Computed values

OH overlayer on the Si-terminated (011) face of IrSi (b < a < c axis setting), 1.57 nm² surface supercell / optB88-vdW//rev-vdW-DF2 (remark: not checked against measurements; may be far too high, as forms that rebuild the surface were set aside) / average formation energy per adsorbed species at 6.4 per square nanometre, relative to H2O and H2 in the gas phase -1.15 eV
an adlayer of Cp on Al/Ir-terminated IrAl(110), 1.79 nm² cell / rev-vdW-DF2 (remark: not checked against measurements; lies above a mixture of thinner and denser layers in rev-vdW-DF2) / average formation energy per adsorbed species at 3.4 per square nanometre, relative to CH4 and H2 in the gas phase 5.04 eV
layer of OH adsorbed on the silicon-terminated (210) face of TiSi (indexed with b < c < a), 0.97 nm² surface supercell / r2SCAN+rVV10//rev-vdW-DF2 (remark: not checked against measurements) / average formation energy per adsorbed species at 1.0 per square nanometre, relative to H2O and H2 in the gas phase -0.98 eV / average formation energy per adsorbed species at 4.1 per square nanometre, relative to H2O and H2 in the gas phase -1.05 eV / average formation energy per adsorbed species at 6.2 per square nanometre, relative to H2O and H2 in the gas phase -1.01 eV
adlayer of CoCp on Al/Co-terminated CoAl(110), 1.6 nm² surface supercell / RPBE//rev-vdW-DF2 (remark: not checked against measurements; may include the slab's own magnetism; the program warned about an electronic state) / ΔE_f per adsorbate at 1.9 nm^-2 vs. Co(s), CH4(g), H2(g), mean 6.11 eV / ΔE_f per adsorbate at 3.8 nm^-2 vs. Co(s), CH4(g), H2(g), mean 6.90 eV
atomic fluorine overlayer on the cobalt (0001) surface, 0.85 nm² surface supercell / RPBE//rev-vdW-DF2 (remark: not checked against measurements; at best metastable in rev-vdW-DF2; may be far too high, as forms that rebuild the surface were set aside) / average formation energy per adsorbate with respect to F2 gas, 21.2 adsorbates/nm² -1.17 eV
layer of adsorbed acetylacetonate ligands on the Al/Ni-terminated NiAl(110) surface, 0.94 nm² cell, acac: acetylacetonate / rev-vdW-DF2 (remark: not checked against measurements) / integral formation energy per adsorbate at 1.1 nm⁻² coverage, vs. CH4(g), H2O(g) and H2(g) 4.01 eV / integral formation energy per adsorbate at 2.1 nm⁻² coverage, vs. CH4(g), H2O(g) and H2(g) 3.96 eV / integral formation energy per adsorbate at 3.2 nm⁻² coverage, vs. CH4(g), H2O(g) and H2(g) 4.15 eV / integral formation energy per adsorbate at 4.3 nm⁻² coverage, vs. CH4(g), H2O(g) and H2(g) 4.53 eV
an adlayer of atomic H on Ni(111), 0.85 nm² cell / r2SCAN+rVV10//rev-vdW-DF2 (remark: not checked against measurements) / average formation energy per adsorbate with respect to H2 gas, 1.2 adsorbates/nm² -0.60 eV / average formation energy per adsorbate with respect to H2 gas, 4.7 adsorbates/nm² -0.63 eV / average formation energy per adsorbate with respect to H2 gas, 7.1 adsorbates/nm² -0.64 eV / average formation energy per adsorbate with respect to H2 gas, 9.4 adsorbates/nm² -0.64 eV / average formation energy per adsorbate with respect to H2 gas, 11.8 adsorbates/nm² -0.64 eV / average formation energy per adsorbate with respect to H2 gas, 14.2 adsorbates/nm² -0.63 eV
an adlayer of SiH on Mo(110), 1.12 nm² cell / r2SCAN+rVV10//rev-vdW-DF2 / average formation energy per adsorbed species at 14.3 per square nanometre, relative to SiH4 and H2 in the gas phase -1.13 eV
an adlayer of CH3O on Si-terminated CoSi2(111), 1.12 nm² cell / r2SCAN+rVV10//rev-vdW-DF2 (remark: not checked against measurements; the surface itself rearranges; at best metastable in rev-vdW-DF2; may be far too high, as forms that rebuild the surface were set aside) / integral formation energy per adsorbate at 13.5 nm⁻² coverage, vs. CH4(g), H2O(g) and H2(g) 1.16 eV
layer of adsorbed H atoms on Mo/Si-terminated tetragonal MoSi2(110), 1.25 nm² surface supercell / RPBE//rev-vdW-DF2 (remark: not checked against measurements) / average formation energy per adsorbate with respect to H2 gas, 0.8 adsorbates/nm² -0.09 eV / average formation energy per adsorbate with respect to H2 gas, 2.4 adsorbates/nm² -0.11 eV / average formation energy per adsorbate with respect to H2 gas, 5.6 adsorbates/nm² -0.11 eV / average formation energy per adsorbate with respect to H2 gas, 8.0 adsorbates/nm² -0.12 eV / average formation energy per adsorbate with respect to H2 gas, 11.2 adsorbates/nm² -0.13 eV / average formation energy per adsorbate with respect to H2 gas, 13.6 adsorbates/nm² -0.09 eV
adlayer of CH3C on the Si-terminated (10-12) surface of NbSi2, 1.53 nm² surface supercell / RPBE//rev-vdW-DF2 (remark: not checked against measurements; the surface itself rearranges) / average formation energy per adsorbed species at 6.5 per square nanometre, relative to CH4 and H2 in the gas phase 2.65 eV / average formation energy per adsorbed species at 7.8 per square nanometre, relative to CH4 and H2 in the gas phase 2.77 eV / average formation energy per adsorbed species at 9.8 per square nanometre, relative to CH4 and H2 in the gas phase 3.09 eV / average formation energy per adsorbed species at 10.4 per square nanometre, relative to CH4 and H2 in the gas phase 3.28 eV
I adlayer on the Al-terminated Ni2Al3(10-11) surface, 1.21 nm² surface supercell / RPBE//rev-vdW-DF2 (remark: not checked against measurements) / average formation energy per adsorbate with respect to I2 gas, 0.8 adsorbates/nm² -1.95 eV / average formation energy per adsorbate with respect to I2 gas, 1.7 adsorbates/nm² -1.96 eV / average formation energy per adsorbate with respect to I2 gas, 2.5 adsorbates/nm² -1.87 eV / average formation energy per adsorbate with respect to I2 gas, 3.3 adsorbates/nm² -1.81 eV / average formation energy per adsorbate with respect to I2 gas, 4.1 adsorbates/nm² -1.70 eV / average formation energy per adsorbate with respect to I2 gas, 5.0 adsorbates/nm² -1.58 eV
CH3CH(CH3)O* adlayer on C49-TiSi2(021) (Si termination, a < c < b), 1.36 nm² surface supercell / RPBE//rev-vdW-DF2 (remark: not checked against measurements) / integral formation energy per adsorbate at 5.2 nm⁻² coverage, vs. CH4(g), H2O(g) and H2(g) 2.68 eV / integral formation energy per adsorbate at 5.9 nm⁻² coverage, vs. CH4(g), H2O(g) and H2(g) 3.00 eV
atomic Al adsorbed on Al-terminated Al3Ti(110), 1.4 nm² surface supercell / RPBE//rev-vdW-DF2 (remark: not checked against measurements) / adlayer formation energy per adsorbate at 0.7/nm², with bulk Al as the reference state 0.03 eV / adlayer formation energy per adsorbate at 2.1/nm², with bulk Al as the reference state 0.00 eV / adlayer formation energy per adsorbate at 4.3/nm², with bulk Al as the reference state -0.01 eV / adlayer formation energy per adsorbate at 6.4/nm², with bulk Al as the reference state 0.00 eV / adlayer formation energy per adsorbate at 17.1/nm², with bulk Al as the reference state -0.01 eV
atomic fluorine on Al-terminated gamma-TiAl(110), 1.37 nm² surface supercell / rev-vdW-DF2 (remark: not checked against measurements; lies above a mixture of thinner and denser layers in rev-vdW-DF2) / average formation energy per adsorbate with respect to F2 gas, 4.4 adsorbates/nm² -4.39 eV
an adlayer of CH3O on Co/Si-terminated CoSi(100), 1.17 nm² cell / optB88-vdW//rev-vdW-DF2 (remark: not checked against measurements; the surface itself rearranges) / integral formation energy per adsorbate at 6.8 nm⁻² coverage, vs. CH4(g), H2O(g) and H2(g) 0.20 eV
an adlayer of C2H5 on Al/Rh-terminated RhAl(110), 1.01 nm² cell / RPBE//rev-vdW-DF2 (remark: not checked against measurements) / average formation energy per adsorbed species at 1.0 per square nanometre, relative to CH4 and H2 in the gas phase 1.94 eV / average formation energy per adsorbed species at 3.0 per square nanometre, relative to CH4 and H2 in the gas phase 1.98 eV / average formation energy per adsorbed species at 4.0 per square nanometre, relative to CH4 and H2 in the gas phase 1.98 eV / average formation energy per adsorbed species at 4.9 per square nanometre, relative to CH4 and H2 in the gas phase 2.09 eV / average formation energy per adsorbed species at 5.9 per square nanometre, relative to CH4 and H2 in the gas phase 2.20 eV / average formation energy per adsorbed species at 6.9 per square nanometre, relative to CH4 and H2 in the gas phase 2.45 eV
atomic hydrogen overlayer on the ruthenium (10-15) surface, 1.35 nm² surface supercell / rev-vdW-DF2 / average formation energy per adsorbate with respect to H2 gas, 0.7 adsorbates/nm² -0.63 eV / average formation energy per adsorbate with respect to H2 gas, 3.0 adsorbates/nm² -0.64 eV / average formation energy per adsorbate with respect to H2 gas, 5.9 adsorbates/nm² -0.62 eV / average formation energy per adsorbate with respect to H2 gas, 8.9 adsorbates/nm² -0.58 eV / average formation energy per adsorbate with respect to H2 gas, 11.8 adsorbates/nm² -0.55 eV / average formation energy per adsorbate with respect to H2 gas, 14.8 adsorbates/nm² -0.52 eV
an adlayer of atomic P on Al-terminated θ-CuAl2(001), 1.46 nm² cell / RPBE//rev-vdW-DF2 (remark: not checked against measurements) / average formation energy per adsorbed species at 0.7 per square nanometre, relative to PH3 and H2 in the gas phase -1.28 eV
adlayer of OH on the Si-terminated (110) surface of Mo5Si3, 1.01 nm² surface supercell / RPBE//rev-vdW-DF2 (remark: not checked against measurements; at best metastable in rev-vdW-DF2) / average formation energy per adsorbed species at 15.9 per square nanometre, relative to H2O and H2 in the gas phase -0.18 eV
CH adsorbed on Si/Ti-terminated Ti5Si3(0001), 1.44 nm² surface supercell / r2SCAN+rVV10//rev-vdW-DF2 (remark: not checked against measurements; the surface itself rearranges; run without spin, with rev-vdW-DF2's change with spin added) / average formation energy per adsorbed species at 9.0 per square nanometre, relative to CH4 and H2 in the gas phase 1.22 eV
CH2CHCH2 adsorbed on Pt(111), 1.29 nm² surface supercell / RPBE//rev-vdW-DF2 / average formation energy per adsorbed species at 0.8 per square nanometre, relative to CH4 and H2 in the gas phase 2.94 eV / average formation energy per adsorbed species at 1.6 per square nanometre, relative to CH4 and H2 in the gas phase 3.02 eV / average formation energy per adsorbed species at 2.3 per square nanometre, relative to CH4 and H2 in the gas phase 3.08 eV / average formation energy per adsorbed species at 3.1 per square nanometre, relative to CH4 and H2 in the gas phase 3.18 eV / average formation energy per adsorbed species at 3.9 per square nanometre, relative to CH4 and H2 in the gas phase 3.42 eV / average formation energy per adsorbed species at 4.7 per square nanometre, relative to CH4 and H2 in the gas phase 3.78 eV
an adlayer of OH on Al/Sc-terminated Al3Sc(111), 1.16 nm² cell / RPBE//rev-vdW-DF2 (remark: not checked against measurements; the surface itself rearranges; at best metastable in rev-vdW-DF2) / average formation energy per adsorbed species at 15.5 per square nanometre, relative to H2O and H2 in the gas phase -0.73 eV
an adlayer of TaCp on N-terminated ε-TaN(10-11), 1.12 nm² cell / r2SCAN+rVV10//rev-vdW-DF2 (remark: not checked against measurements) / ΔE_f per adsorbate at 0.9 nm^-2 vs. Ta(s), CH4(g), H2(g), mean 4.51 eV / ΔE_f per adsorbate at 1.8 nm^-2 vs. Ta(s), CH4(g), H2(g), mean 4.48 eV / ΔE_f per adsorbate at 2.7 nm^-2 vs. Ta(s), CH4(g), H2(g), mean 4.54 eV / ΔE_f per adsorbate at 3.6 nm^-2 vs. Ta(s), CH4(g), H2(g), mean 4.59 eV / ΔE_f per adsorbate at 4.5 nm^-2 vs. Ta(s), CH4(g), H2(g), mean 5.21 eV